| compound | theory | remark | result |
|---|---|---|---|
| I4/mmm In(101) on F-43m BAs(110), fit 3 | r2SCAN+rVV10 with HSE06 band edges | this method failed a lab check: a barrier's change between two metals on one substrate | n-type Schottky barrier height 1.57 eV; p-type Schottky barrier height 0.180 eV |
| cubic SrO(100) with a cubic TaC(100) overlayer | r2SCAN+rVV10 | - | shortest interatomic distance across the interface 1.99 angstrom; interface dipole potential 2.18 eV |